compound  space group  method  mean distance from Nb to its 5 nearest neighbours [Å]  mean distance from Ta to its 5 nearest neighbours [Å]
Ge2Li2NbO10Ta  P2_1/m  DFT (PBE)  1.962  1.967
C5Nb2TaW3  Cm  DFT (PBEsol)  2.206  2.165